Computed values

According to rVV10, C8H2I4O4 (C2/m) has a softest optical mode frequency at q = 0 (negative if unstable) of 29.16 cm⁻¹.

According to EAM (force field), Ti6CoPd (I4/mmm) has a softest optical mode frequency at q = 0 (negative if unstable) of 91.21 cm⁻¹.